wurtzite ZnS (space group P63mc), started as wurtzite by PBEsol (remark: doubtful: it includes the strain energy of another functional's geometry) => total energy with respect to the P63mc structure (form 1) 1.94 meV atom⁻¹